Calculated properties

| Compound | Theory | Optical constant k of the film at 365 nm | Index of refraction of the film at 365 nm |
|---|---|---|---|
| anti-post-perovskite V3PN | r2SCAN, with independent particles | 2.63 | 2.18 |